When Zr substituting for C in 4H-SiC (4H phase, Zr displaced from the quasi-cubic C site on relaxation, +2 charge state, 1×10²⁰ defects per cm³, without phonon-electron scattering) is calculated with HSE06 (partly with r2SCAN force constants) + T-matrix and Boltzmann transport (remark: the same calculation in r2SCAN missed its lab check on dopants that give free carriers; the defect's scattering is probably a little low; from a small supercell, whose images affect the defect strongly), the mean phonon-defect scattering rate τ⁻¹ at a frequency of 2 THz is 2.7 ns⁻¹, the mean phonon-defect scattering rate τ⁻¹ at a frequency of 3 THz is 230 ns⁻¹, the mean phonon-defect scattering rate τ⁻¹ at a frequency of 4 THz is 56 ns⁻¹, the mean phonon-defect scattering rate τ⁻¹ at a frequency of 6 THz is 200 ns⁻¹, the mean phonon-defect scattering rate τ⁻¹ at a frequency of 8 THz is 220 ns⁻¹ and the mean phonon-defect scattering rate τ⁻¹ at a frequency of 12 THz is 250 ns⁻¹.
When Al substituting for In in wurtzite InN (space group P6₃mc) (neutral point defects, number density 1·10²⁰ cm⁻³) is calculated with HSE06 (partly with r2SCAN force constants) + T-matrix and Boltzmann transport (remark: the same calculation in r2SCAN missed its lab check), the mean phonon-defect scattering rate τ⁻¹ at a frequency of 0.5 THz is 0.016 ns⁻¹, the mean phonon-defect scattering rate τ⁻¹ at a frequency of 1 THz is 0.25 ns⁻¹, the mean phonon-defect scattering rate τ⁻¹ at a frequency of 1.5 THz is 1.2 ns⁻¹, the mean phonon-defect scattering rate τ⁻¹ at a frequency of 2 THz is 3.8 ns⁻¹, the mean phonon-defect scattering rate τ⁻¹ at a frequency of 3 THz is 28 ns⁻¹ and the mean phonon-defect scattering rate τ⁻¹ at a frequency of 4 THz is 53 ns⁻¹.
We ran HSE06 (partly with r2SCAN force constants) + T-matrix and Boltzmann transport on Sn substituting for Ga in ZB GaAs (N_defect = 1e20 cm^-3, charge state +1, free-carrier scattering omitted) (remark: the same calculation in r2SCAN missed its lab check on dopants that give free carriers; the defect's scattering is probably a little low) and found that its mean phonon-defect scattering rate τ⁻¹ at a frequency of 0.5 THz is 0.0067 ns⁻¹, its mean phonon-defect scattering rate τ⁻¹ at a frequency of 1 THz is 0.15 ns⁻¹, its mean phonon-defect scattering rate τ⁻¹ at a frequency of 1.5 THz is 1.6 ns⁻¹, its mean phonon-defect scattering rate τ⁻¹ at a frequency of 2 THz is 20 ns⁻¹, its mean phonon-defect scattering rate τ⁻¹ at a frequency of 3 THz is 14 ns⁻¹ and its mean phonon-defect scattering rate τ⁻¹ at a frequency of 4 THz is 2.9 ns⁻¹.
When Ti on Zn's site in ZnInGaO4 (space group R3m) (ordered model, charge +2, no free-carrier scattering, 1e20 defects/cm³) is calculated with r2SCAN + T-matrix and Boltzmann transport (remark: this method missed its lab check on dopants that give free carriers; the defect's scattering is probably a little low; the real, disordered material conducts heat much less well), the mean phonon-defect scattering rate τ⁻¹ at a frequency of 0.5 THz is 0.017 ns⁻¹, the mean phonon-defect scattering rate τ⁻¹ at a frequency of 1 THz is 0.28 ns⁻¹, the mean phonon-defect scattering rate τ⁻¹ at a frequency of 1.5 THz is 1.9 ns⁻¹, the mean phonon-defect scattering rate τ⁻¹ at a frequency of 2 THz is 14 ns⁻¹, the mean phonon-defect scattering rate τ⁻¹ at a frequency of 3 THz is 48 ns⁻¹ and the mean phonon-defect scattering rate τ⁻¹ at a frequency of 4 THz is 48 ns⁻¹.